Compound & Space group & System & Method & Remark & Result \\
\hline
HCl on SiCl-covered, Si-terminated NbSi2(10-12) (SiCl coverage 3.9 nm⁻²) & - & 1.53 nm² cell & rev-vdW-DF2 & - & Cl-H bond length within the adsorbate 1.30 Å \\
non-crystalline In-Zn oxide of metal composition In:Zn = 5:1 & - & O atom (bonded to 4 In; 3.06 Å from the defect) at an O vacancy (charge +2; the missing O was bonded to 3 In; nearest metals In at 2.3 Å, In at 2.5 Å, In at 2.8 Å, In at 3.2 Å and In at 3.2 Å) & HSE06 on r2SCAN geometries & such values missed their lab check; a learned potential made the glass; the sign means little, as η is near 1 & quadrupole coupling C_Q of ¹⁷O 2.39 MHz \\
m-HfO2 & - & Si–Sc complex (Si_Hf–Sc_Hf), charge 0, spin 1/2, about C1 symmetry, nucleus: Si with 5 O at 1.67 to 1.84 Å, part of the defect, 1.73 Å from the atom with the most spin & DFT-HSE06 & a lower, rearranged state exists; the isotropic part lacks core polarization & isotropic ²⁹Si hyperfine coupling a 20.8 MHz; axial ²⁹Si hyperfine coupling b (A∥ = a + 2b) -0.48 MHz \\
gas-phase dissociative ionization e⁻ + ScCp2(SiH3) → ScCp(SiH3) + Cp⁺ + 2 e⁻ & - & - & ωB97M-V//ωB97X-D3(BJ) & not checked against measurements & thermochemical threshold energy at 0 K 12.70 eV \\
Ti substituting for Ru at the Σ9 (221)[1-10] symmetric tilt grain boundary in CsCl-type RuAl & - & substituting on the most compressed Ru site, one solute atom per 0.80 nm² & DFT-r2SCAN & not checked against measurements & segregation energy from a substitutional site in bulk RuAl (negative if bound) -0.05 eV \\
adsorbed SiHI2 on the Si-terminated tetragonal-phase WSi2(112) slab with a preadsorbed CH coverage of 6.4 nm⁻² & - & 1.24 nm² cell & rev-vdW-DF2 & this method missed its lab check on clean surfaces; the surface itself rearranges; the layer rearranges into a higher form than its reference, and a lower one may exist & formation energy (against HI(g), SiH4(g) and H2(g)) -2.40 eV \\
hexafluoroacetylacetone (enol) adsorbed on bare β-Si3N4(0001) & - & coverage 0.67 per nm², reacted: split into C5HO2F6 (on N and Si) and H (on N), 1 O-H bond opened & rev-vdW-DF2//r2SCAN+rVV10 & not checked against measurements; the surface is metastable, as it has a lower form; other products may be lower & reactive adsorption energy from the gas (negative if exothermic) -7.31 eV \\
reaction Ti(CH3)Cp2* → Ti(CH3)(Cp)* + (Cp)* on Si-terminated C49-TiSi2(021) (axes a < c < b) & - & - & rev-vdW-DF2 & this method missed its lab check; DFT didn't follow the whole path & activation barrier from the adsorbed reactant 0.94 eV \\
aqueous [Ce(C4H5O6)(H2O)6]³⁺ ion & - & dodecahedral, singlet, ligand bound by 1 alcohol O and 1 carboxyl O, protonated at alcohol O and carboxyl O ×2; ligand, in any protonation state: L-tartrate & ωB97M-V/SMD//B3LYP-D4 with no outer waters & - & intrinsic atomic orbital charge on Ce 1.49 e; intrinsic atomic orbital charge on the L-tartrate ligand 0.15 e; mean intrinsic atomic orbital charge per water ligand 0.23 e; intrinsic atomic orbital charge on the most positive H 0.441 e \\
splitting of surface-bound HI into hydrogen and iodine adatoms on the (0001) face of ruthenium already carrying 2.9 CH2CHCH2 per square nanometer & - & 1.02 nm² cell & r2SCAN+rVV10//rev-vdW-DF2 & not checked against measurements & reaction energy (each species adsorbed separately) -2.59 eV \\
a free-standing (-111) film of 6 cation layers cut from monoclinic (P21/c) ZrO2 & - & bare, doped with 1 Nb for Zr and 1 N for O per 44 Å² cell, dopants in the outermost cation layer & r2SCAN on r2SCAN+rVV10 geometries & not checked against measurements & solution energy (taking up monoclinic NbON and giving off monoclinic ZrO2) 0.070 eV per Nb; change on doping in the vacuum-level step (face near the dopants minus far face) -0.15 eV \\
gaseous TaClBr & - & name: bromochlorotantalum & binary-encounter-Bethe (BEB) theory on G0W0 levels//ωB97X-D3(BJ) & not checked against measurements; a ground state's spin is unsure & total electron-impact ionization cross section at 10 eV 0.510 Å²; total electron-impact ionization cross section at 12 eV 1.27 Å²; total electron-impact ionization cross section at 15 eV 3.62 Å²; total electron-impact ionization cross section at 20 eV 7.01 Å²; total electron-impact ionization cross section at 30 eV 10.8 Å²; total electron-impact ionization cross section at 50 eV 13.2 Å² \\
V_O–H complex near the a-Al2O3/bixbyite In2O3(001) interface & - & 5.2 Å into the amorphous Al2O3 from interface 1 & DFT-HSE06 & one site in one model; the defect moves or rebonds away from this site; a lower structure may be missing; the passivant doesn't stay bonded at the defect; includes a wider rearrangement of the stack; not checked against measurements & passivation reaction energy (negative if exothermic) exchanging atoms with H2 molecules (Fermi level at mid-gap of bixbyite In2O3) -2.15 eV \\
EtOH adsorbed on bare GaSb(110) & - & coverage 0.63 per nm², intact & r2SCAN+rVV10 & - & net Bader charge on the adsorbate 0.00 e; vacuum level shift on adsorption -0.49 eV \\
excess Rh atom in non-crystalline ZrSiO4 & - & charge +1, mean over cells & DFT-r2SCAN & a learned potential made the glass & Bader charge of Rh (at the transition state of migration) 0.59 e; net spin moment (at the transition state of migration) 0.0 μB; distance from Rh to its nearest atom (at the transition state of migration) 2.00 Å; strain energy of the glass (at the transition state of migration) 1.69 eV \\
non-crystalline In-Zn oxide of metal composition In:Zn = 1:3 & - & O atom (bonded to 1 In and 3 Zn; to 1 In and 2 Zn without the defect; 2.74 Å from the defect) at an O vacancy (charge 0; the missing O was bonded to 4 Zn; nearest metals Zn at 1.6 Å, Zn at 1.8 Å, Zn at 1.9 Å, Zn at 2.1 Å and Zn at 3.5 Å) & HSE06 on r2SCAN geometries & such values missed their lab check; a learned potential made the glass & quadrupole coupling C_Q of ¹⁷O 5.35 MHz \\
p(2×2) buckled-dimer reconstruction of clean Ge(100) & - & band of the antisymmetric N-C stretch of CH3 bonded to N (mixed with the rock of CH3 bonded to N; the higher in wavenumber of 2 such; 4 modes per cell) at the reacting site after the step Hf(NMe2)4 → Hf(NMe2)3* + NMe2*, 1.3 nm² cell & rev-vdW-DF2 & not checked against measurements; the product may have lower forms & infrared intensity (per cell, field normal to the surface) 13 km/mol \\
beta-SiC & - & Au at the Si position (Au_Si), in its lowest form at each charge & DFT-HSE06 & the spin is unsure; not checked against measurements & isotropic principal value of the elastic dipole (positive if it expands the crystal) (charge 0) 12.4 eV \\
non-crystalline Ga-Zn oxide of metal composition Ga:Zn = 1:1 & - & O atom (bonded to 2 Ga and 1 Zn at 1.85 to 1.96 Å), defect-free, quenched sample 4 & HSE06 on r2SCAN geometries & such values missed their lab check; a learned potential made the glass & quadrupole coupling C_Q of ¹⁷O 6.01 MHz \\
bare SnO2(110) in the rutile structure & - & ordered monolayer of the amine C8H19N (R-NH2 → RNH2*, R = octyl) & rev-vdW-DF2 & not checked against measurements; sensitive to the slab's thickness; a small difference, which magnifies errors & reaction energy per added molecule (on going from 2.33 to 3.11 per nm², negative if favourable) -1.8 eV \\
polar orthorhombic (Pca21) HfO2 with N on 3.12% of the anion sites and compensating vacancies on 1.56% of the O sites & - & (111) film at -2% biaxial strain, Hf32O61N2 cell, uniform polarization reversal with the polar and spacer layers swapping roles & DFT-PBEsol & not checked against measurements & switching barrier 71.9 meV per formula unit; energy of the reversed state relative to the start, with the dopants left in place 40.2 meV per formula unit; spontaneous polarization (half the charge switched along c) 55.6 μC/cm² \\
perovskite SrZrO3 with 1 Ga for Zr and 1 F for O in 8 formula units & - & lowest arrangement found, stress-free, space group P1, pseudocubic axes a ≤ b ≤ c & DFT (LDA) & the same calculation in PBEsol on the r2SCAN+rVV10 structure missed its lab check & optical permittivity along a 4.55; optical permittivity along b 4.56; optical permittivity along c 4.46 \\
gaseous SnMeBr & - & name: bromo(methyl)tin & binary-encounter-Bethe (BEB) theory on Hartree-Fock orbitals with an ωB97M-V threshold & this method missed its lab check & peak total electron-impact ionization cross section 11.6 Å² \\
clean GaAs(110), strained by −3.0% in its plane & - & reaction AsH3(g) → AsH2* + H* (dissociative adsorption; AsH2 goes to the Ga atom and H to the As atom) at two bonded surface atoms (bare Ga and bare As), 1.27 nm² cell & ωB97M-V//r2SCAN+rVV10 & not checked against measurements & adsorption energy before reaction (negative if bound) -0.65 eV; reaction energy (from the separated reactants to the product) -0.10 eV; reaction energy (from the separated reactants to the product, at the best site found) -0.71 eV \\
prereaction complex for gas-phase formation of RhHClF(CO)2 from RhCl(CO)2 and HF by oxidative addition (OA) & - & singlet & PW6B95-D3(BJ)//ωB97X-D3(BJ) & not checked against measurements & enthalpy at 298 K relative to the separated reactants -71.5 kJ/mol \\
amorphous In-Ga-Zn oxide (In:Ga:Zn = 3:2:1) & - & Ga atom (neighbours O at 1.82, 1.88 and 1.94 Å; H at 1.51 Å; nearest metal Zn at 2.76 Å; 1.51 Å from the defect) at an O vacancy holding two H (charge 0; as two H on metals; the missing O was bonded to 1 In and 2 Ga; nearest metals Ga at 2.1 Å, In at 2.1 Å, Ga at 2.4 Å, Ga at 3.2 Å and In at 3.7 Å) & r2SCAN ΔSCF & not checked against measurements; a learned potential made the glass & core-level Ga 2p binding-energy shift (relative to its element's mean in the defect-free film) -0.01 eV \\
bare Al(111) surface & - & Mo atom (bonded to 5 Cl, and to Al of the surface) of intact adsorbed MoCl5, coverage 0.91 per nm² & r2SCAN+rVV10 & may be in another magnetic state & shortest bond length Mo-Cl 2.33 Å; longest bond length Mo-Cl 2.50 Å; bond length Mo-Al (to the surface) 2.75 Å; height above the adsorbate-free surface's top heavy atom 2.6 Å \\
Al2O3 on 4H-SiC(0001) & - & O atom (bonded to 3 Al at 1.76 to 1.89 Å; 3.9 Å from the defect's centre; 4.3 Å into the amorphous Al2O3 from the interface at the C face (000-1) of 4H-SiC) at an O vacancy (charge 0; 2.1 Å into the amorphous Al2O3 from the interface at the C face (000-1) of 4H-SiC) in a stack & PBEsol ΔSCF on HSE06 geometries & atoms' shifts narrowly missed their lab check; one small model of the interface & core-level O 1s binding-energy shift (relative to the same atom without the defect) 0.11 eV; initial-state part of the O 1s shift (relative to the same atom without the defect) 0.13 eV; final-state (screening) part of the O 1s shift (relative to the same atom without the defect) -0.02 eV \\
an N dangling bond (backed by three Ga) near the interface of SiO2 on the polar faces of Al0.25Ga0.75N & - & 1.0 Å into the Al0.25Ga0.75N from interface 2, the N face, (000-1), of Al0.25Ga0.75N against SiO2, total charge 0, reaction: N-H + H′2 → N-H′ + HH′ & DFT-r2SCAN & one path at one site in one model; only H's modes are counted; not checked against measurements & zero-point correction to the forward barrier (with hydrogen) 0.053 eV; zero-point correction to the forward barrier (with deuterium) 0.037 eV; zero-point correction to the reverse barrier (with hydrogen) 0.053 eV; zero-point correction to the reverse barrier (with deuterium) 0.037 eV; zero-point correction to the reaction energy (with hydrogen) 0.000 eV; zero-point correction to the reaction energy (with deuterium) 0.000 eV \\
hexagonal La2O3 & P-3m1 & Al on La's site next to Al on La's site, charge +1, spin 1/2, about C1 symmetry, nucleus: La with 7 O at 2.35 to 2.88 Å, 2.75 Å from the atom with the most spin, mean of 2 alike & r2SCAN on HSE06 geometries & - & net spin on the atom (in its Voronoi cell) -0.005 electrons \\
non-crystalline Ga-Zn oxide of metal composition Ga:Zn = 5:1 & - & O atom (bonded to 2 Ga and 1 Zn; 3.40 Å from the defect) at an O vacancy holding two H (charge +2; as one H on metal and a hydroxyl; the missing O was bonded to 3 Ga; nearest metals Ga at 1.9 Å, Ga at 2.0 Å, Ga at 2.1 Å, Zn at 3.0 Å and Ga at 3.1 Å) & LAK on r2SCAN geometries & such values missed their lab check; a learned potential made the glass; the sign means little, as η is near 1 & quadrupole coupling C_Q of ¹⁷O 3.77 MHz \\
reaction Rh(acac)(cod)* → Rh(cyclo[CCH2CH2CHCHCH2CH2CH])(acac)* + H* on Rh(211) precovered with 11.2 H per nm² & - & 1.78 nm² cell, acac: acetylacetonate, cod: 1,5-cyclooctadiene & RPBE//rev-vdW-DF2 & the clean surface was searched harder than the layer; it binds differently on the clean surface; the top lies below the separated reactants or products & energy of the transition state less that on the clean surface, both relative to the gas 1.00 eV \\